Calculated properties

The (10-14) surface of AgSbTe2 (R-3m) was studied in BEEF-vdW, on RPBE's structures, where its adsorption energy of O by BEEF-vdW equals 1.36 eV.